Computed values

When an In atom (bonded to 5 O; 3.82 Å from the defect) at interstitial H (charge -1; as H on metal; nearest metals Zn at 1.7 Å, Zn at 1.8 Å, Zn at 1.9 Å, Zn at 2.4 Å and Ga at 3.1 Å) in amorphous In-Ga-Zn oxide (In:Ga:Zn = 1:3:6) is calculated with HSE06 on r2SCAN geometries (remark: such values missed their lab check, which had only other elements; a learned potential made the glass; usually not the lowest form at this charge; includes a lasting rearrangement of the glass), the quadrupole coupling C_Q of ¹¹⁵In is -401 MHz. When interstitial Ni in amorphous Zn2SiO4 (q = 0, mean over supercells) is calculated with DFT (r2SCAN) (remark: a learned potential made the glass; charge or spin leaves the guest in some cells), the Bader charge of Ni (at the transition state of migration) is 0.52 e, the net spin moment (at the transition state of migration) is 1 μB, the distance from Ni to its nearest atom (at the transition state of migration) is 1.85 Å and the strain energy of the glass (at the transition state of migration) is 1.08 eV. We ran r2SCAN on r2SCAN+rVV10 geometries on a surface Zn atom (bonded to 3 F and O, and to Cl of the adsorbate; 1.3 Å below the adsorbate-free surface's top heavy atom) beside reacted TaCl5 (split into Cl4Ta (on F, O and Zn) and Cl (on Zn)) on fluorinated wurtzite ZnO(10-10) (F coverage 11.9 nm⁻²) (adsorption density 0.75 nm⁻²) (remark: the surface is metastable, as it has a lower form; other products may be lower) and found that its Bader charge of Zn (ground state) is 1.38 e and its Bader charge of Zn (with the core hole, counting its charge) is 1.97 e. We ran hybrid DFT (HSE06) on interstitial O next to a Si-for-Hf substitution in polar orthorhombic hafnium oxide in #29 (charge -1, spin 1/2, about C1 symmetry, nucleus: Si with 6 O at 1.75 to 2.00 Å, part of the defect, 1.76 Å from the atom with the most spin) (remark: this charge is never the stable one; the electron may be partly the host's own) and found that its net spin on the atom (in its Voronoi cell) is -0.002 electrons, its net s spin on the atom (in its PAW sphere) is -0.002 electrons, its net p spin on the atom (in its PAW sphere) is -0.003 electrons and its net d spin on the atom (in its PAW sphere) is 0.001 electrons. When the Al(CH3)2Cl* → Al(CH3)Cl* + CH3* step on a mixed Al/Ir-terminated IrAl(110) slab carrying 2.9 co-adsorbed PF3 per nm² (slab cell with a surface area of 1.02 nm²) is calculated with harmonic transition-state theory on optB88-vdW//rev-vdW-DF2 (remark: the same calculation in rev-vdW-DF2 missed its lab check on clean surfaces' barriers; a bond is so stretched that an adsorbate may be little more than its pieces; it may split as it lands; the saddle has no imaginary mode on a rigid slab; may be too fast, as any rise to the separated fragments isn't counted), the log10 of the forward rate constant in s⁻¹ (200 °C) is 10.6, the log10 of the forward rate constant in s⁻¹ (300 °C) is 11.0 and the log10 of the forward rate constant in s⁻¹ (400 °C) is 11.3. When the gas-phase formation of HfH2I2 and SiH3I from HfHI3 and SiH4 via ligand exchange is calculated with ωB97X-D3(BJ), the activation entropy at 298 K and 1 bar (from separated reactants, singlet path) is -154.1 J/(mol K) and the zero-point contribution to the activation enthalpy (from separated reactants, singlet path) is 9.9 kJ/mol. When an In atom (bonded to 6 O at 2.11 to 2.28 Å) in a-In–Ga–Zn–O with cation ratio In:Ga:Zn = 10:1:1 (quenched sample no. 6, free of defects) is calculated with DFT (r2SCAN) (remark: such values missed their lab check, which had only other elements; a learned potential made the glass), the quadrupole coupling C_Q of ¹¹⁵In is 168 MHz and the field-gradient asymmetry η is 0.83. We ran r2SCAN on HSE06 geometries on N on O's site next to interstitial H in hexagonal La2O3 in P-3m1 (charge +1, spin 1/2, on the O site with 6 La at a mean 2.73 Å, about C1 symmetry, nucleus: N with 1 H at 1.03 Å and 6 La at 2.78 to 2.92 Å, part of the defect and with the most spin) (remark: this charge is never the stable one; in a test radical the isotropic part was over 25% off the all-electron value) and found that its isotropic ¹⁴N hyperfine coupling a is 42.2 MHz and its axial ¹⁴N hyperfine coupling b (A∥ = a + 2b) is 36.7 MHz. When a P-for-O substitution in rutile tin dioxide (total magnetic moment 0 μB for q = +7 and 1 μB for q = +6, metastable configuration at q = +6) is calculated with DD-r2SCAN (remark: it has rearranged away from the named sites; one charge is never the lowest (negative U); an unsure charge correction), the mass-weighted displacement ΔQ between the charge states (+7/+6) is 3.55 amu^½ Å and the largest displacement of an atom between the charge states (+7/+6) is 0.20 Å. We ran RPBE-D3(0) on r2SCAN+rVV10 geometries on one F atom on a free-standing trigonal-prismatic (1H) MoS2 monolayer with one upper-plane S atom exchanged for O (remark: barely checked against measurements) and found that its energy relative to an adatom on the pristine sheet (at its deepest site) is 0.00 eV. We ran hybrid DFT (HSE06) on Y on Al's site next to Zr on Al's site in wurtzite AlN in P63mc (charge 0, spin 1/2, about Cs symmetry, nucleus: N with 3 Al at 1.88 to 1.90 Å, 1 Zr at 2.15 Å and 1 Y at 2.93 Å, 2.15 Å from the atom with the most spin) and found that its isotropic ¹⁴N hyperfine coupling a is -1.42 MHz, its axial ¹⁴N hyperfine coupling b (A∥ = a + 2b) is 2.28 MHz, its quadrupole coupling eQVzz/h of ¹⁴N is -0.85 MHz, its field-gradient asymmetry η is 0.25, its net spin on the atom (in its Voronoi cell) is 0.065 electrons and its net p spin on the atom (in its PAW sphere) is 0.012 electrons. When the etch step (*N)2SiF2 + HCl(g) → (*N)SiClF2 + *NH (HCl breaking the Si-N back bond; once the site has reacted with 1 HF) on amorphous Si3N4 with NH2 and NH surface densities of 4.3 and 4.3 nm⁻² (reacting Si: initial d(Si-F) = 1.59, 1.61 Å, d(Si-N) = 1.73, 1.75 Å, 1.73 Å bond broken, 1.16 nm² supercell) is calculated with r2SCAN+rVV10 (remark: a proton is already shared or passed in the adsorbed state; one patch of a glass that a learned potential made; one site of one small amorphous model; the surface is metastable, as it has a lower form), the zero-point correction to the activation barrier (from the adsorbed state) is -0.01 eV and the zero-point correction to the adsorption energy before reaction is 0.15 eV. We ran DFT (PBEsol) on the band of the antisymmetric Si-O stretch of O bonded to two Si (mixed with the O-C stretch of CH3 bonded to O; one mode per cell) at the reacting site after the step O-H* + Si(nPr)(OMe)3 → O-Si(OMe)3* + C3H8 on amorphous SiO2 surface model (OH coverage = 4.1 nm⁻²) (1.5 nm² per periodic cell) (remark: not checked against measurements; one small patch, and a learned potential made the glass; the product may have lower forms; rough, from few k-points) and found that its infrared intensity (per cell, summed over both in-plane directions) is 120 km/mol. When the band of the antisymmetric C-H stretch of CH3 bonded to N (the higher in wavenumber of 2 such; 3 modes per cell) at the reacting site after the step Ge-H* + Hf(NMe2)4 → Ge-Hf(NMe2)3* + HNMe2 on (111) face of germanium with one hydrogen atom chemisorbed on each outermost atom (1.2 nm² per periodic cell) is calculated with rev-vdW-DF2 (remark: not checked against measurements; the product may have lower forms), the infrared intensity (per cell, field normal to the surface) is 1.1 km/mol. When a Mg atom (bonded to 2 C, and to 2 O of the surface) of intact adsorbed MgCp2 on clean anatase TiO2(101) (adsorption density 0.86 nm⁻²) is calculated with PBEsol ΔSCF on r2SCAN+rVV10 geometries (remark: not checked against measurements; partly dissociated, with a bond stretched by over 18%), the core-level Mg 2p3/2 binding-energy shift (relative to Mg bonded to 10 C in gaseous MgCp2) is -0.99 eV. We ran r2SCAN on HSE06 geometries on Ca on Al's site next to Zn on Al's site in alpha-Al2O3 in R-3c (charge -1, spin 1/2, about C1 symmetry, nucleus: O with 2 Al at 1.84 to 1.90 Å, 1 Zn at 2.04 Å and 1 Ca at 2.12 Å, 2.2 Å from the atom with the most spin) (remark: in a test radical the isotropic part was over 25% off the all-electron value) and found that its isotropic ¹⁷O hyperfine coupling a is -86.3 MHz and its axial ¹⁷O hyperfine coupling b (A∥ = a + 2b) is -65.3 MHz. We ran DFT (r2SCAN) on a Re-for-Ga substitution in β-gallium oxide in #12 (Ga site, CN = 6 (O), d_avg = 2.00 Å, M = 2 μB (q = +2), 3 μB (q = +1)) (remark: the host also self-traps holes; such energies were too low in their lab check) and found that its vertical emission energy if radiative (hole capture at charge +1) is 0.27 eV and its vertical photoionization energy (hole release from charge +2) is 2.06 eV. When an O atom (bonded to 4 In at 2.15 to 2.47 Å) in a-In–Ga–Zn–O with cation ratio In:Ga:Zn = 4:1:1 (quenched sample no. 6, free of defects) is calculated with HSE06 on r2SCAN geometries (remark: such values missed their lab check; a learned potential made the glass), the quadrupole coupling C_Q of ¹⁷O is -2.23 MHz. We ran DFT (r2SCAN) on the F-43m phase of AlAs with S-for-As substitution at 6.25% of the As positions (doping level 1.4×10²¹ cm⁻³) (neutral dopants on a regular lattice, r2SCAN cell of the dopant-free crystal, SOC off) (remark: not checked against measurements) and found that its band velocity relative to the undoped band's (corrected for the array's band folding, at the Fermi surface) is 1, its spectral weight kept by the unfolded band (at the Fermi surface) is 95 %, its share of the band on S (at the Fermi surface) is 4.8 % and its share of the band on the replaced atom before doping (at the Fermi surface) is 2.2 %. When a zero-bias MIM junction of FE Hf0.5Zr0.5O2(001) (Pca2_1) with Mo(110) on both sides (8 cation planes thick, ordered alloy, bcc Mo strained to fit the film, abrupt single-domain model, polarization counted from cubic fluorite, with Mo in place of all the outermost cations and 1 O added for each outermost cation at its top interface, polarized away from the top interface) is calculated with TASK on r2SCAN+rVV10 geometries (remark: not checked against measurements; sensitive to spin; the film became distorted at an interface), the shift of the top interface's electron barrier from the stoichiometric interface's is 1.31 eV. When oxygen interstitial (O_i) in amorphous Ga-Zn oxide with Ga:Zn = 1:1 (site that relaxes to a peroxide ion in charge state 0, with one O bonded to two Ga at 1.92 and 1.93 Å and the second O to two Zn at 2.04 and 2.13 Å) is calculated with HISS (remark: a learned potential made the glass; not checked against measurements, and a related check on crystals missed; a single hole may be bound too weakly; one site in one model; may include the glass's own relaxation; a lower form of another sort isn't counted), the transition level below conduction band (0/-1) is 1.20 eV and the transition level above valence band (0/-1) is 2.56 eV. When the reaction Si-O + H2S → Si-SH + H-O of one molecule with one Si-O bond in amorphous HfSiO4 (at one 1.63 Å bond picked for a low transition state, with the attacked Si bonded to 4 O, and the leaving O to 1 Si and 1 Hf at an angle of 121° to the bond) is calculated with rev-vdW-DF2 on r2SCAN+rVV10 geometries (remark: barely checked against measurements; a learned potential made the glass; other bonds change too; probably about 0.2 eV too low, to judge by coupled cluster on molecules; the search is unsure in glasses with a metal; the highest of 2 saddles; includes the molecule's move from another atom, where it may react more easily), the activation barrier (from the molecule's lowest state beside the bond) is 1.30 eV. When Mg diffusion along the coincidence interface of Mo(110) with Ti-terminated TiN(111) (matched at 14:13 surface cells, rotated by 0.8°, TiN strained by 0.2% and -2.7%) is calculated with DFT (r2SCAN) (remark: this method missed its lab check; an idealized interface), the segregation energy from its most stable site in bulk Mo (negative if bound) is -0.04 eV. When the reaction Zr(CH3O)(MeCp)* → Zr(CH3O)* + (MeCp)* on Si-terminated ZrSi2(021) (axes c < a < b) is calculated with harmonic transition-state theory on rev-vdW-DF2 (remark: this method missed its lab check on barriers; close to its periodic image, so may depend on the cell's size; the barrier may be too low, as DFT didn't follow the whole path; a much lower path may exist), the log10 of the forward rate constant in s⁻¹ (200 °C) is -5.7, the log10 of the forward rate constant in s⁻¹ (300 °C) is -2.3, the log10 of the forward rate constant in s⁻¹ (400 °C) is 0.2 and the log10 of the backward rate constant in s⁻¹ (300 °C, per site at unit coverages) is 5.4. When an In atom (bonded to 5 O at 2.02 to 2.44 Å) in a-In–Ga–Zn–O with cation ratio In:Ga:Zn = 3:2:1 (quenched sample no. 4, free of defects) is calculated with DFT (r2SCAN) (remark: such values missed their lab check, which had only other elements; a learned potential made the glass), the quadrupole coupling C_Q of ¹¹⁵In is -132 MHz and the field-gradient asymmetry η is 0.81. When a substitutional S dopant next to a substitutional Pt dopant in diamond cubic silicon (total magnetic moment 1 μB for q = -1 and 0 μB for q = -2, metastable configuration at q = -1) is calculated with DD-r2SCAN (remark: it has rearranged away from the named sites; one charge is never the lowest (negative U)), the mass-weighted displacement ΔQ between the charge states (-1/-2) is 3.09 amu^½ Å and the largest displacement of an atom between the charge states (-1/-2) is 0.16 Å. When the sublimation 1/4 Mg4(OiPr)4(Me)4(s) → MgC4H10O(g) (molecular crystal, space group P2/c, 2 formula units per primitive cell) is calculated with r2SCAN-D4//rev-vdW-DF2 (remark: the same calculation in rev-vdW-DF2 missed its lab check on differences between like compounds), the static sublimation energy (no vibrations) is 242.4 kJ/mol and the sublimation enthalpy at 298 K is 237.1 kJ/mol. We ran LAK on r2SCAN geometries on a Zn atom (bonded to 4 O and 1 H; to 4 O without the defect; 1.74 Å from the defect) at interstitial H (charge -1; as H on metal; nearest metals Zn at 1.7 Å, Zn at 1.7 Å, Zn at 2.2 Å, Zn at 2.8 Å and Zn at 3.4 Å) in amorphous Ga-Zn oxide (Ga:Zn = 1:5) (remark: such values missed their lab check; a learned potential made the glass; usually not the lowest form at this charge) and found that its quadrupole coupling C_Q of ⁶⁷Zn is 14.0 MHz. We ran r2SCAN on HSE06 geometries on Mg on Si's site next to Si on C's site in 4H-SiC in P63mc (4H polytype, charge +3, spin 1/2, on the quasi-cubic site of C and the quasi-cubic site of Si, about Cs symmetry, nucleus: Si with 3 C at 1.86 to 1.89 Å, 3.25 Å from the atom with the most spin) (remark: the isotropic part lacks core polarization) and found that its isotropic ²⁹Si hyperfine coupling a is 35.8 MHz and its axial ²⁹Si hyperfine coupling b (A∥ = a + 2b) is 6.95 MHz. When CH3CHCH2NCH3* dissociating to CH3CHCHNCH3* + H* on Al/Cu-terminated θ-CuAl2(101) is calculated with r2SCAN+rVV10//rev-vdW-DF2 (remark: the same calculation in rev-vdW-DF2 missed its lab check; the surface itself rearranges), the activation barrier from the adsorbed reactant is 1.30 eV. We ran hybrid DFT (HSE06) on Zn on Hf's site near the interface of amorphous HfO2 on amorphous InGaZn4O7 (2.5 Å into the amorphous HfO2 from interface 1, at a site bonded to 7 O) (remark: one site in one model; involves a charge at which the stack's own anions bond to each other; not converged with the cell's size; this method missed its lab check) and found that its transition level above valence band of amorphous InGaZn4O7 (+2/-2) is 1.75 eV, its transition level below conduction band of amorphous InGaZn4O7 (+2/-2) is 0.73 eV, its transition level above valence band of amorphous HfO2 (+2/-2) is 1.52 eV and its transition level below conduction band of amorphous HfO2 (+2/-2) is 4.03 eV. We ran HISS on Si replacing Al near the interface of an amorphous Al2O3 layer on amorphous InGaZn4O7 (0.8 Å into the amorphous Al2O3 from interface 1, at a site bonded to 4 O, Fermi level at the VBM of amorphous InGaZn4O7, against Si and fcc Al) (remark: one site in one model; a hybrid's energy for a metal is a doubtful reference; not checked against measurements) and found that its formation energy (charge +1) is -2.40 eV.